Compound  Symmetry  System  Method  Result
CuInI4  R-3m  -  PBE+D3(BJ)  a 4.086 angstrom; lattice constant c 78.58 angstrom; ρ 6.015 g cm⁻³; avg. NN distance rNN 2.932 angstrom; shortest In nearest-neighbour distance 3.056 angstrom; first-shell In bond distance (max.) 3.061 angstrom
B-type Sc2O3  C2/m  -  PBEsol  d_min(Sc–any atom) 2.027 angstrom
GeSb2Te4  R-3m, #166  -1.5% [1-100] uniaxial strain  LDA  average volume per atom 28.6 Å³ per atom
SnWSeTe3  P3m1, #156  1 GPa  rev-vdW-DF2  a 3.586 angstrom; lattice constant c 14.28 angstrom; ρ 7.984 g cm⁻³; avg. NN distance rNN 2.813 angstrom; shortest Sn nearest-neighbour distance 2.694 angstrom; first-shell Sn bond distance (max.) 2.694 angstrom